Calculated properties

With HSE06-D3//r2SCAN+rVV10, we obtain for SiH2(NEt2)2 adsorbed on hydroxylated wurtzite ZnO(0001), with 5.6 bridging OH per nm² (coverage 0.69 per nm², intact) (remark: not checked against measurements; the slab has an unscreened polarization field; a bond of the surface opens) an adsorption energy (negative if bound) of -2.06 eV.

Calculations on the initial complex formed between RhCl(PF3) and H2S in the gas phase before the oxidative-addition step that yields RhH(SH)Cl(PF3) (triplet) with ωB97X-D3(BJ) yield an entropy at 298 K and 1 bar relative to the separated reactants of -122.4 J/(mol K), a total Hirshfeld charge on the first reactant's atoms of -0.20 e and a net spin population on the first reactant's atoms of 1.88.

Calculations on the etch step *Zn + *SH + HCl(g) → *Zn-Cl + H2S(g) (HCl turning SH into H2S; once the site has reacted with 1 HCl) on zinc-blende-structure ZnS(110), clean (1.22 nm² cell) with rev-vdW-DF2//r2SCAN+rVV10 (remark: not checked against measurements; other bonds change too) yield a reaction energy (from the separated reactants to the separated products, at the best site found) of -0.12 eV.

Calculations on H diffusion along the Σ = 5 symmetrical [001] tilt boundary on the (310) plane in body-centred cubic W with DFT-PBEsol (remark: the same calculation in r2SCAN missed its lab check) yield an activation energy including any defect formation (along [001]) of 0.41 eV, an activation energy including any defect formation (along [1-30]) of 0.64 eV, an activation energy in the easiest direction minus the bulk's of 0.21 eV and an activation energy in the easiest direction minus the bulk's, plus the segregation energy of -0.87 eV.

With PBEsol + Kubo-Greenwood, we obtain for O atoms randomly occupying interstitial sites in TiSi (No. 62) (12.0 per 100 lattice sites, atoms at rest, averaged over directions) (remark: not checked against measurements; may be somewhat high, as the method gives the perfect crystal a resistivity too; the host has few or slow carriers, so it may be off severalfold; a cell changed shape, which a film might not allow) a residual resistivity of 209 μΩ cm and a residual resistivity per defect concentration of 17 μΩ cm per % of sites.

Calculations on the transition state of the gas-phase protolysis TaH2Cp2F + HF → TaHCp2F2 + H2 (singlet path) with ωB97X-D3(BJ) yield a Ta-H distance (breaking bond) of 2.01 Å, a Ta-H Mayer bond order (breaking bond) of 0.41, a H-F distance (breaking bond) of 1.25 Å, a H-F Mayer bond order (breaking bond) of 0.32, a Ta-F distance (forming bond) of 2.36 Å and a Ta-F Mayer bond order (forming bond) of 0.37.

Calculations on initially bare 4H-SiC(11-20), after adsorbing 3.7 H per nm² (1.07 nm² cell) with r2SCAN+rVV10 (remark: from a provisional projection) yield a mean H-C ICOHP (added H bonded to 1 C) of -7.96 eV and a mean H-C bond order ICOBI (added H bonded to 1 C) of 0.90.

With PBEsol (partly with r2SCAN force constants) + T-matrix and Boltzmann transport, we obtain for a Zn interstitial defect in GaSb-I (neutral, 1e20 defects/cm³) (remark: the same calculation in r2SCAN missed its lab check; from a small supercell, whose images affect the defect strongly; the host's gap nearly or wholly closes in this functional) a lattice thermal conductivity at 300 K (free paths limited by boundaries to 20 nm) of 3.16 W/(m K), a lattice thermal conductivity at 300 K (free paths limited by boundaries to 100 nm) of 5.75 W/(m K) and a lattice thermal conductivity at 300 K (free paths limited by boundaries to 1000 nm) of 9.75 W/(m K).

With DFT-r2SCAN, we obtain for HfC (No. 225) (in tension along [111], other stresses relaxed) (remark: not checked against measurements; approximate; only a few wavevectors were tested) a true stress at the first instability (by a soft phonon) of 63.5 GPa and an engineering tensile strain at the first instability of 16.3 %.

With RPBE, we obtain for a near-interface Ge dangling bond with two Si and one Ge back-bonds at SiO$_{2}$ on strain-relaxed Si$_{0.5}$Ge$_{0.5}$(001) (0.5 Å into the Si0.5Ge0.5 from interface 2, total charge 0, reaction: Ge-H + H2O → Ge-OH + H2) (remark: one path at one site in one model; the products have a lower arrangement; not checked against measurements) an energy of the final state relative to the neutral passivated site alone and H2O in the gas of 1.41 eV.

With r2SCAN-D4/SMD//B3LYP-D4, we obtain for Si–O bond cleavage by H$_{3}$PO$_{4}$ in the low-k organosilicate cluster model Si(CH$_{3}$)(OH)$_{2}$-OSiH$_{3}$ in aqueous solution (2 further explicit waters, etchant at 1 mol/L, associative path) (remark: this method missed its lab check) a Gibbs energy barrier at 25 °C (largest rise from the reactants or any minimum reached first) of 71.9 kJ/mol and a log10 of the Eyring rate per bond in s⁻¹ (25 °C, 1 mol/L of etchant) of 0.2.

With ωB97M-V/SMD//B3LYP-D4, we obtain for the fourth transition state in the aqueous cleavage of the Si-O bond of SiF3-OSi(OH)3 (a cluster model of SiO2) by H2O2 (keeping its O-O bond) (3 further explicit waters, etchant at 1 mol/L, associative path; at this point: Si-O breaks and H transfer) a Si-O Wiberg bond order (bond to the leaving group) of 0.16, an intrinsic atomic orbital charge on the central Si of 1.99 e and an intrinsic atomic orbital charge on the leaving O of -0.88 e.

With DFT-HSE06, we obtain for a substitutional Pt dopant neighboring a substitutional Se dopant in diamond cubic Si (No. 227) (net spin 1 μB at charge +1 and 2 μB at charge 0) (remark: the spin is unsure; from an extrapolated curve; such barriers missed their lab check, and real ones can be far lower) a classical capture barrier from the configuration-coordinate curves (electron capture at charge +1) of 0.21 eV and a classical capture barrier from the configuration-coordinate curves (hole capture at charge 0) of 0.62 eV.

With r2SCAN with half a core hole, we obtain for an O atom (neighbours Ga at 1.81 Å (which has 4 O), In at 2.01 Å (5 O), Zn at 2.48 Å (5 O)) in amorphous In-Ga-Zn-O (In:Ga:Zn = 1:2:1) (defect-free, quenched sample 6, 1 eV broadening, energy scale calibrated to ZnO's measured peak) (remark: such values missed their lab check; a learned potential made the glass) an onset of the O K-edge absorption (where the cross-section reaches 0.25 Mb) of 531.18 eV, a centroid of the O K-edge absorption (over 528 to 548 eV) of 538.50 eV, a peak energy of the O K-edge absorption (1st of 3 peaks) of 533.1 eV, a peak energy of the O K-edge absorption (2nd of 3 peaks) of 537.1 eV and a peak energy of the O K-edge absorption (3rd of 3 peaks) of 546.7 eV.

Calculations on the etch step (*NH)SiF3 + HCl(g) → *NH2 + SiClF3(g) (HCl breaking the last Si-N back bond) on α-cristobalite SiO$_{2}$(101) slab terminated by 4.9 single Si–OH groups per nm² of surface (1.63 nm² cell) with r2SCAN+rVV10 (remark: the reference surface relaxed to a lower form) yield a length of the new N-H bond in the product of 1.02 Å.

With HSE06 on r2SCAN geometries, we obtain for a Ga atom (bonded to 4 O; 2.96 Å from the defect) at an O vacancy (charge +2; the missing O was bonded to 2 Ga and 1 Zn; nearest metals Ga at 1.6 Å, Ga at 2.4 Å, Zn at 2.7 Å, Ga at 3.0 Å and Ga at 3.5 Å) in amorphous In-Ga-Zn-O (In:Ga:Zn = 1:4:1) (remark: such values missed their lab check; a learned potential made the glass; includes a lasting rearrangement of the glass) a quadrupole coupling C_Q of ⁷¹Ga of -12.8 MHz.

Calculations on a Ni-for-La substitution in hexagonal La$_{2}$O$_{3}$ (No. 164) (net spin 3 μB at charge 0 and 2 μB at charge -1) with HISS (remark: the host also self-traps holes; such values missed their lab check) yield a vertical emission energy if radiative (hole capture at charge -1) of 0.43 eV and a vertical photoionization energy (hole release from charge 0) of 3.35 eV.

With DFT-PBEsol, we obtain for centrosymmetric orthorhombic (Pbcn) Hf$_{0.5}$Zr$_{0.5}$O$_{2}$ with Ca dopants on 3.12% and Ta dopants on 6.25% of the metal sites (stress-free, one quasi-random Zr15Hf14Ta2CaO64 cell) (remark: not checked against measurements) a shortest edge of the pseudocubic cell of 4.937 Å, a middle edge of the pseudocubic cell of 5.204 Å and a longest edge of the pseudocubic cell of 5.709 Å.

With harmonic transition-state theory on r2SCAN+rVV10//rev-vdW-DF2, we obtain for the reaction HCOOH* → HCOO* + H* on Ir(211) precovered with 1.6 (Cp) per nm² (1.82 nm² cell) (remark: the same calculation in rev-vdW-DF2 missed its lab check on clean surfaces' barriers; any barrier to entering the layer is left out) a log10 of the reaction probability per collision from the gas (300 °C, if the layer doesn't block it) of 0.0.

Calculations on a surface Ru atom (bonded to 9 Ru, and to O of the adsorbate; 0.1 Å above the adsorbate-free surface's top heavy atom) beside intact adsorbed Hf(MeCp)2Me(OMe) on bare Ru(0001) (coverage 0.63 per nm²) with PBEsol ΔSCF on r2SCAN+rVV10 geometries (remark: its lab check passed, but had no case like this; partly dissociated, with a bond stretched by over 18%; at best metastable, as a reacted form is lower) yield a core-level Ru 3d5/2 binding energy (from the Fermi level, calibrated to one measured line) of 279.84 eV and a core-level Ru 3d5/2 binding-energy shift (relative to the substrate's own line) of -0.15 eV.

Calculations on CoCp2 adsorbed on fluorinated anatase TiO2(101), with 5.2 terminal F and 5.2 bridging F per nm² (coverage 0.86 per nm², intact) with rev-vdW-DF2//r2SCAN+rVV10 (remark: not checked against measurements; a self-trapped state could be lower; the gap nearly closes, so it's sensitive to the cell and method) yield an adsorption energy (negative if bound) of -2.59 eV.

Calculations on a Ga atom (bonded to 5 O; 3.89 Å from the defect) at interstitial H (charge +1; as a hydroxyl; nearest metals Ga at 2.4 Å, Zn at 2.4 Å, Ga at 2.9 Å, Zn at 3.0 Å and In at 3.3 Å) in amorphous In-Ga-Zn-O (In:Ga:Zn = 2:1:2) with DFT-r2SCAN (remark: not checked against measurements; a learned potential made the glass; without the cell's charged background, about 0.2 eV higher per unit of positive charge; with the core hole its sign may differ) yield an initial-state Ga 1s binding-energy shift (relative to its element's mean in the defect-free film) of -0.01 eV and an initial-state Ga 1s binding-energy shift (relative to the same atom without the defect) of 0.09 eV.

With a mean-field microkinetic model on optB88-vdW//rev-vdW-DF2 (worse than guessing on published processes), we obtain for MoO$_{2}$Br$_{2}$/SiCl$_{4}$/H$_{2}$ thermal ALD of Mo$_{3}$Si (dosed in that order) on Si-terminated Mo$_{3}$Si(110) (doses: 10 Pa for 2 s then 100 Pa for 10 s then 100 Pa for 10 s, with 5 s purges) (remark: this model missed its lab check; saturation is unsure, as dense layers rebuild the surface; no growth of Mo3Si, with solid SiO2 favoured; that may be false, as this functional puts deposition too far uphill) a net Mo growth per cycle (200 °C) of 0.012 atoms/nm² and a net Si growth per cycle (200 °C) of 0.0070 atoms/nm².

Calculations on gaseous MoBr(CO)3 (name: bromotricarbonylmolybdenum) with G0W0@ωB97X-D3(BJ)//ωB97X-D3(BJ) (remark: not checked against measurements) yield a binding energy of occupied level 1 (counted from the highest, with levels of like energy grouped) of 8.6 eV, a binding energy of occupied level 2 (counted from the highest, with levels of like energy grouped) of 8.9 eV, a binding energy of occupied level 3 (counted from the highest, with levels of like energy grouped) of 8.9 eV, a binding energy of occupied level 4 (counted from the highest, with levels of like energy grouped) of 9.1 eV, a binding energy of occupied level 5 (counted from the highest, with levels of like energy grouped) of 9.2 eV and a binding energy of occupied level 6 (counted from the highest, with levels of like energy grouped) of 10.8 eV.

With binary-encounter-Bethe (BEB) theory on G0W0 levels//ωB97X-D3(BJ), we obtain for gaseous MgH(vinyl) (name: hydrido(vinyl)magnesium) (remark: not checked against measurements) an electron energy at the peak of the ionization cross section of 60 eV.

Calculations on a Mn-for-Hf substitution in HfSiO$_{4}$ (No. 141) (net spin 5 μB at charge +2 and 4 μB at charge +1) with HSE06 + one-dimensional multiphonon theory (remark: the spin is unsure; one vibration describes it poorly; such values missed their lab check badly, and real capture can be far faster) yield a direct multiphonon capture cross-section at 300 K (hole capture at charge +1) of 1.7e-23 cm², a direct multiphonon capture cross-section at 450 K (hole capture at charge +1) of 1.2e-21 cm², a direct multiphonon capture coefficient at 300 K (hole capture at charge +1) of 1e-16 cm³/s and an activation energy of the capture cross-section near 300 K (hole capture at charge +1) of 0.31 eV.

With DFT-HSE06, we obtain for interstitial Al in ZnInGaO4 (R3m) (ordered model, charge +3) (remark: its small supercell probably lowers the symmetry) a distance from Al to O (the nearest O) of 1.76 Å, a stretching force constant between Al and O (the nearest O) of 14.6 eV/Å², a distance from Al to O (the 2nd nearest O) of 1.82 Å, a stretching force constant between Al and O (the 2nd nearest O) of 9.0 eV/Å², a distance from Al to O (the 3rd nearest O) of 1.84 Å and a stretching force constant between Al and O (the 3rd nearest O) of 8.2 eV/Å².

Calculations on CH$_{3}$N(CH$_{3}$)CH$_{2}$CH* → CH$_{3}$N(CH$_{3}$)CHCH* + H* on Co/Si-terminated CoSi$_{2}$(110) with RPBE//rev-vdW-DF2 (remark: not checked against measurements) yield a reaction energy (each species adsorbed separately) of -0.01 eV.

Calculations on an O atom (bonded to 1 In, 1 Ga and 2 Zn; 2.65 Å from the defect) at an O vacancy with one H 3.1 Å away (charge -1; as H on metal; the missing O was bonded to 1 In, 1 Ga and 2 Zn; the metals nearest to the vacant site are In at 1.7 Å, In at 2.1 Å, Zn at 2.2 Å, Ga at 2.7 Å and Zn at 3.2 Å) in amorphous In-Ga-Zn-O (In:Ga:Zn = 1:1:2) with DFT-r2SCAN (remark: not checked against measurements; a learned potential made the glass; metals trap two of the electrons, and in HSE06 such forms are almost never as stable as charge +1; includes a lasting rearrangement of the glass; without the cell's charged background, about 0.2 eV higher per unit of positive charge; with the core hole its sign may differ) yield an initial-state O 1s binding-energy shift (relative to its element's mean in the defect-free film) of -0.94 eV and an initial-state O 1s binding-energy shift (relative to the same atom without the defect) of -0.55 eV.

Calculations on antipolar o-Hf$_{0.5}$Zr$_{0.5}$O$_{2}$ (Pbca) with 12.5% Y cation substitution compensated by 3.12% vacancies on the O sublattice (clamped to the polar phase's (001) plane at +2% biaxial strain, in its own lowest orientation, one quasi-random Hf14Zr14Y4O62 cell) with HSE06 on r2SCAN+rVV10 geometries (remark: not checked against measurements) yield a calculated band gap (counting any defect levels) of 5.36 eV.

With HSE06 on r2SCAN geometries, we obtain for an O atom (bonded to 2 In and 1 Ga; 3.39 Å from the defect) at an O vacancy with one H 2.0 Å away (charge -1; as H on metal; the missing O was bonded to 3 In; the metals nearest to the vacant site are In at 1.7 Å, In at 1.7 Å, In at 2.2 Å, Ga at 3.6 Å and Ga at 3.6 Å) in amorphous In-Ga-Zn-O (In:Ga:Zn = 3:1:2) (remark: such values missed their lab check; a learned potential made the glass; metals trap two of the electrons, and in HSE06 such forms are almost never as stable as charge +1) a quadrupole coupling C_Q of ¹⁷O of 5.97 MHz.

Calculations on the breaking of the Al-N bond in a cluster model of AlN, Al(OH)F(H$_{2}$O)-NHAl(OH)$_{2}$(H$_{2}$O), on reaction with HF$_{2}$⁻ in the aqueous phase (3 further explicit waters, etchant at 1 mol/L, a path on which the metal first binds the new group) with ωB97M-V/C-PCM//B3LYP-D4 (remark: this method missed its lab check; includes the metal's uptake of water; the metal may hold too few waters; forms with a further bridge, which can be much lower, were left out) yield a Gibbs energy of the reactant complex relative to the separated reactants (25 °C) of -35.0 kJ/mol, a Gibbs energy of the first transition state relative to the separated reactants (Al-F forms and H transfer, 25 °C) of 13.0 kJ/mol, a Gibbs energy of the first intermediate relative to the separated reactants (with the bond whole and a new group other than water on the metal, 25 °C) of -56.1 kJ/mol, a Gibbs energy of the second transition state relative to the separated reactants (Al-F forms, 25 °C) of -26.5 kJ/mol, a Gibbs energy of the second intermediate relative to the separated reactants (with the bond whole and a new group other than water on the metal, 25 °C) of -78.5 kJ/mol and a Gibbs energy of the product complex relative to the separated reactants (25 °C) of -107.7 kJ/mol.